First-principles data

compound & system & method & remark & harmonic vibrational frequency [1/cm] \\
\hline
OH-terminated α-cristobalite SiO$_{2}$(101) with 4.9 single Si-OH groups per nm² & gain peak (mostly the O-H stretch of weakly hydrogen-bonded OH bonded to Si) in the infrared difference spectrum (after less before, reacting groups only, field normal to the surface, 20 cm-1 line width) of the step O-SiMe3* + ZrCl4 → O-ZrCl3* + SiMe3Cl (earlier: SiMe3(NMe2) binds at O-H and loses NMe2 as HNMe2), cell covering 1.6 square nanometres & r2SCAN+rVV10 & such values missed their lab check in r2SCAN+rVV10; the product may have lower forms & 3775 \\